First-principles data

## rubidium nickel bromide Rb2NiBr5 [I4mm, No. 107]
PBE0-1/3 results
largest local spin magnetic moment μ_spin: 1.332 μ_B

## intermetallic Zr4PtIn2Ga [I4mm, No. 107]
r²SCAN results
volumetric mass density: 8.821 g/cm3
avg. NN distance r_NN: 2.968 Å
unit cell dimension a: 4.389 Å
unit cell dimension c: 33.59 Å

## Ag2SnSSe2 [Cmc2_1, No. 36], [010], [100] shear strain component = +3.38%
B3PW91 results
calculated min. direct gap: 1.283 eV

## ordered MoS0.5Se1.5 [P3m1, No. 156], -1.5% (0001) biaxial strain
HSE06@PBE results
calculated min. direct gap: 1.773 eV

## intermetallic FeRuPt4Ni4 [P4mm, No. 99], -0.75% (110) biaxial strain
HSEsol results
density of electronic states g(E) within roughly 0.2 eV on either side of the Fermi level: 0.417 states/eV per atom
spin polarization near the Fermi level: -20.15 %
largest local spin magnetic moment μ_spin: 3.391 μ_B

## H8NC3Cl [P2_1/c, No. 14], uniaxially strained by +2.4% along [010]
r²SCAN results
longest H–neighbour distance in the first coordination sphere: 1.096 Å

## intermetallic VCrFe [P4/nmm, No. 129]
MACE-MPA-0 (machine-learned potential) results
volume per atom: 12.1 Å³ per atom

## Ba2Sr2TiGeS8 [Pm]
PBEsol results
formation enthalpy: -1.67 eV/atom

## PbCd4S5 [Imm2]
PET-MAD-S 1.6 (machine-learned potential) results
remark: without LO-TO splitting
highest Γ-point phonon frequency: 291 cm⁻¹

## Ba3SSe2 [Immm, No. 71], [001], [100] shear strain component = +3%
HSE06 results
remark: doubtful
electron effective mass: 0.42 mₑ

## barium gold palladium germanide BaAuPdGe2 [I-4m2, No. 119]
PBEsol results
formation enthalpy: -0.59 eV/atom

## silver manganese tin selenide AgMnSnSe4 [Imma, No. 74]
HSE06 results
net magnetization: 0.57 μB/atom

## RbCdCl2Br [P4/mmm, No. 123], [001] axis strained by +2%, remaining dimensions unchanged
PBEsol results
remark: doubtful
directional harmonic mean hole mass ⟨1/m_h*⟩⁻¹: 0.535 mₑ

## C4H2N2O4 [P2_1/c, No. 14], under an applied pressure of 1.5 GPa
HSE06+D3(BJ) results
calculated E_gap: 3.74 eV

## magnesium iron arsenide MgFe6As4 [P-6m2, No. 187]
PET-OMat-S (machine-learned potential) results
lowest ω_opt(Γ) (< 0 if imaginary): 112.5 cm⁻¹

## intermetallic BaEu2Cu6Al3 [C2/m, No. 12], +1.2% (010) biaxial strain
PBEsol results
longest Cu–neighbour distance in the first coordination sphere: 2.659 Å
ε_⊥ (normal to the (010) plane): -0.523 %

## titanium ruthenium silicide TiRuSi [Pnma, No. 62], uniaxially strained by -2% along [010]
HSE06 results
calculated E_gap: 0.00 eV

## TiOF2 [P4/mmm, No. 123]
r²SCAN results
elastic stiffness c44: 47.22 GPa
ν (Hill average): 0.278
speed of sound (longitudinal, polycrystalline): 9.019 km s⁻¹
shear sound speed (polycrystalline): 4.998 km s⁻¹
Debye temperature from elastic constants: 687.4 K

## L10 VRh, under an applied pressure of 3 GPa
rMS-RPBEl results
density of electronic states g(E) within roughly 0.2 eV on either side of the Fermi level: 1.043 states/eV per atom
mean Fermi velocity ⟨v_F⟩: 4.491 10⁵ m/s

## ordered Sn0.75Si0.25 [I-42d, No. 122]
GAM results
volume per atom: 25.5 Å³ per atom

## Pb5CdSeTe5 [P3m1], -0.8% biaxial strain in the (0001) plane
HSE06 results
calculated E_gap: 1.01 eV

## Mg3Y4Ga [P4/mmm]
AM05 results
density of electronic states g(E) within roughly 0.2 eV on either side of the Fermi level: 1.008 states/eV per atom

## manganese silicide Mn5Si2 [C2/m, No. 12]
PBEsol results
density of electronic states g(E) within roughly 0.4 eV on either side of the Fermi level: 0.901 states/eV per atom
spin polarization near the Fermi level: 40.40 %
largest local spin magnetic moment μ_spin: 1.162 μ_B

## R-Nb2O5
LDA results
electron effective mass: 0.65 mₑ
measured: Nb2O5 (α): electron mass 4 m_e (oxygen-deficient, n-type, Seebeck effect)